orthorhombic TaNb₃Ga₂ [Amm2] was studied in r2SCAN, where its mean distance from Ta to its 10 nearest neighbours equals 2.844 Å.